Measurements on AgInS2 (I-42d) find a = 5.828, c = 11.19 Å (chalcopyrite, 298 K, low-temperature form).
Task: estimate the vdW-DF3-opt2 result for chalcopyrite silver indium sulfide (I-42d).
Answer: lattice constant a 5.877 Å and lattice constant c 11.349 Å

In the lab, LaAlO3 (R-3c) shows a = 3.791 Å (perovskite, 298 K, pseudocubic).
Task: estimate the RPBE result for rhombohedral lanthanum aluminate.
Answer: lattice constant a 5.459 Å and lattice constant c 13.303 Å